First-principles data

crystal	case	method	remark	Arrhenius activation energy E_a,des for desorption of the intact molecule, T = 250 °C [eV]	log10 of the rate constant for non-dissociative desorption in s⁻¹ at 150 °C	log10 of the rate constant for non-dissociative desorption in s⁻¹ at 250 °C	log10 of the rate constant for non-dissociative desorption in s⁻¹ at 350 °C	log10 of the rate constant for non-dissociative desorption in s⁻¹ at 450 °C
methylated a-SiO₂ (SiOCH model) with 2.8 Si-CH₃ and 1.4 OH per nm²	H2 adsorbed on a full inhibitor layer of CF3COOH (bound by CF3COOH + OH* → C2O2F3* + H2O; 0.7 per nm²), 1.45 nm² cell	transition-state theory on HSE06-D3(BJ)//r2SCAN+rVV10	r2SCAN+rVV10 missed its lab check on layers' densities and losses; one patch of a glass that a learned potential made; the slab may have a lower form	0.02	11.8	11.9	11.9	11.9